According to r2SCAN+rVV10, Ba₂NiRhSi₂ [P4̄m2, #115] has a DOS at the Fermi level of 0.47 per eV per atom.